DFT results

* Co2Ni3Si10 (R-3m), -1.6% biaxial strain in the (0001) plane: MACE-MPA-0 (machine-learned potential) mean atomic volume 13.0 Å^3/atom
* Sn2MgO3 (Cmm2): PBE+D3(BJ) (remark: doubtful) b-axis length 16.25 Å
* scandium tantalate (Cmmm, No. 65), +1.6% biaxial strain in the (001) plane: MACE-MPA-0+D3(BJ) (machine-learned potential) mean atomic volume 12.2 Å^3/atom
* Cr (Im-3m): DFT (LDA) density of states within about 0.2 eV of the Fermi energy 0.686 states/eV per atom, Fermi velocity averaged over the Fermi surface 5.575 10⁵ m/s, Voigt–Reuss–Hill shear modulus 125.0 GPa, VRH Young's modulus 330.0 GPa, elastic constant C11 575.4 GPa, elastic constant C12 170.2 GPa [experiment: shear modulus 115.2 GPa (polycrystal, 293 K), Young's modulus 279.1 GPa (293 K), C11 346 GPa (single crystal), C12 68 GPa (bcc, single crystal, 300 K, adiabatic)]
* Al1 Mn2 O4 (Imma, No. 74): DFT-PBE longest Mn bond length in the first coordination shell 2.162 Å
* ordered In0.75Ga0.25Se0.75S0.25 (P3m1, No. 156): r2SCAN+D3(BJ) effective mass of electrons 0.13 m_0
* Fe7 Pt1 (Im-3m, No. 229): DFT (LDA) (remark: doubtful) density of states within about 0.2 eV of the Fermi energy 1.097 states/eV per atom, spin polarization ratio near the Fermi energy 5.91 %
* Hf8 O13 (R-3, No. 148), +0.8% biaxial strain in the (10-10) plane: PET-MAD-S 1.6+D3(BJ) (machine-learned potential) mean atomic volume 14.1 Å^3/atom
* ordered Si0.5Ge0.25Sn0.25 (P3m1, No. 156), +1% uniaxial strain along [0001]: MACE-MPA-0 (machine-learned potential) mean atomic volume 24.8 Å^3/atom
* Ba2 Cl3 Hf2 P3 (P-6m2, No. 187): PET-OMAD-S (machine-learned potential) elastic constant C44 2.04 GPa
* Ag1 Na1 S1 (Pnma, No. 62), at 4 GPa: DFT-PBE mean atomic volume 18.3 Å^3/atom
* Co1 Fe5 Ni4 (C2/m, No. 12): EAM (force field) (remark: without LO-TO splitting) maximum zone-center phonon frequency (no LO-TO splitting) 297 cm^-1